Computed values

According to harmonic transition-state theory on RPBE//rev-vdW-DF2, the reaction CH3CCHC(CH3)O* + O* → CH3CCHC(CH2)O* + OH* on Mo(110) has a 200 °C forward rate constant per site at unit coverages, log10(k/s⁻¹) of -2.8, a 300 °C forward rate constant per site at unit coverages, log10(k/s⁻¹) of -0.1, a 400 °C forward rate constant per site at unit coverages, log10(k/s⁻¹) of 1.8 and a common logarithm of the rate constant of the back reaction in s⁻¹ per site, at 300 °C and unit coverages of 6.7.
At the harmonic transition-state theory on RPBE//rev-vdW-DF2 level, SiOC(CH₃)(CHC(CH₃)(O))* → acac* + Si* on the Rh(111) surface (acac: acetylacetonate) shows a log10 of the forward rate coefficient in s⁻¹ at 200 °C of 4.9, a log10 of the forward rate coefficient in s⁻¹ at 300 °C of 6.4, a log10 of the forward rate coefficient in s⁻¹ at 400 °C of 7.4 and a common logarithm of the rate constant of the back reaction in s⁻¹ per site, at 300 °C and unit coverages of 9.5.
According to harmonic transition-state theory on RPBE//rev-vdW-DF2, the reaction Ru(Me-amd)2(CO)2* → Ru(CH3NC(CH3)NCH2)(Me-amd)(CO)2* + H* on Ru(0001) precovered with 10.1 H per nm² (1.59 nm² cell, Me-amd: N,N'-dimethylacetamidinate) (remark: the search may have missed a lower arrangement of the layer; may be too fast, as any rise to the separated fragments isn't counted; the reactant is unbound in this method, so this means little) has a log10 of the forward rate coefficient in s⁻¹ at 200 °C of 4.1, a log10 of the forward rate coefficient in s⁻¹ at 300 °C of 5.5 and a log10 of the forward rate coefficient in s⁻¹ at 400 °C of 6.6.
According to harmonic transition-state theory on RPBE//rev-vdW-DF2, the reaction Ir(EtCp)(cod)* + O* → Ir(cyclo[C(CHCH3)CHCHCHCH])(cod)* + OH* on Ir(111) (cod: 1,5-cyclooctadiene) has a 200 °C forward rate constant per site at unit coverages, log10(k/s⁻¹) of 0.7, a 300 °C forward rate constant per site at unit coverages, log10(k/s⁻¹) of 3.0, a 400 °C forward rate constant per site at unit coverages, log10(k/s⁻¹) of 4.6 and a common logarithm of the rate constant of the back reaction in s⁻¹ per site, at 300 °C and unit coverages of -4.5.